Calculated properties

Task: estimate the r²SCAN+U result for Ba4Sr2Mg2MnTiMo2O18 [Immm].
Answer: shear modulus μ 91 GPa and tensile modulus 227 GPa

Task: estimate the r2SCAN result for Cu24PbGe7 [Imm2].
Answer: mean atomic volume 12.7 Å^3/atom

Q: What does r2SCAN give for CuVO4 [Imma]?
A: The mass per unit volume is 4.55 g/cm^3, the energy above the lowest-energy combination of other phases is 95 meV per atom and the cohesion energy is 4.96 eV atom⁻¹.

Q: What does PBEsol give for the (211) surface of A15 Mo3Sn?
A: The electron work function is 4.37 eV.

Task: estimate the r2SCAN result for NaIrS2 [P-3m1].
Answer: mean atomic volume 17.9 Å^3/atom

Task: estimate the r2SCAN result for Hf6TeO14 [P-1] (face: (3 1 -1)).
Answer: {31−1} Wulff area fraction 14 %

Q: What does HSE06 give for Sr3Sn2Se2S3 [R-3m]?
A: The calculated smallest valence-to-conduction band separation at the same k-point is 1.26 eV and the calculated SOC-corrected band gap is 1.22 eV.

Task: estimate the r²SCAN+rVV10 result for Sc4Se5S [F222].
Answer: calculated bandgap energy 0.88 eV

Q: What does r²SCAN+rVV10 give for RbK2Rh9In3Sn8 [P-6m2]?
A: The mean atomic volume is 24.3 Å^3/atom.

Q: What does r2SCAN give for the (010) surface of Mn2Ru3Si [Immm]?
A: The E_surf is 2.43 J/m2.

Task: estimate the r2SCAN result for Lu2Mg3O6 [C2/c].
Answer: mean atomic volume 11.8 Å^3/atom

Q: What does r2SCAN give for the (0001) surface of MnHfO3 [R-3] (on: cation)?
A: The adsorption energy of H2O at a cation site is -0.79 eV, the adsorption energy of NH3 at a cation site is -0.95 eV and the H2O adsorption energy minus NH3 adsorption energy on a metal/metalloid cation is 0.16 eV.

Q: What does r²SCAN+rVV10 give for VSb2I2 [P-3m1]?
A: The largest local moment is 2.66 μ_B, the magnetisation μ0M is 0.00 T and the energetic preference for ferromagnetism over the lowest-lying alternative ordering is -6 meV per magnetic atom.

Q: What does PBEsol give for the (111) surface of ZrVSi [P4/nmm]?
A: The electron work function is 4.34 eV.

Q: What does r2SCAN give for BaRh2Se4 [P21/m]?
A: The mass per unit volume is 6.14 g/cm^3, the energy above the lowest-energy combination of other phases is 32 meV per atom and the cohesion energy is 4.30 eV atom⁻¹.

Q: What does r2SCAN give for KIr2PtGa4 [P4/mmm]?
A: The K0 is 120 GPa.

Task: estimate the r²SCAN+rVV10 result for CsLi10MgGeSb3S16 [P-1].
Answer: net magnetic moment μ 0.00 Bohr magnetons per atom

Q: What does r2SCAN give for the (10-1) surface of Ba6ScAl4IrO15 [Pc] (remark: may be polar)?
A: The E_surf is 1.06 J/m2.

Task: estimate the HSEsol result for Hg8Cd7PdO16 [P21/c].
Answer: heat of formation -0.66 eV atom⁻¹

Q: What does r2SCAN give for Ca3Bi2Fe2O9 [Cmc21]?
A: The mean atomic volume is 14.7 Å^3/atom.

Task: estimate the r2SCAN result for the (22-1) surface of ZnBe2Te3 [Cc].
Answer: E_surf 0.54 J/m2

Q: What does r²SCAN, quasi-harmonic to first order give for CeMgZr3N6 [P21/m]?
A: The αV/3 at 300 K (r2SCAN) is 8.7 ×10⁻⁶ K⁻¹, the r2SCAN average linear TEC in the range 300–1000 K is 9.8 ×10⁻⁶ K⁻¹, the Grüneisen γ (300 K, r²SCAN) is 2.00 and the thermal pressure coefficient αK_T at 300 K calculated with r²SCAN is 5.16 MPa/K.

Task: estimate the HSE06 result for Al2Ge3O9 [P2/m].
Answer: net magnetic moment μ 0.00 Bohr magnetons per atom

Q: What does r²SCAN+rVV10 give for Ba6Bi4O [P4/mnc]?
A: The heat of formation is -1.40 eV atom⁻¹.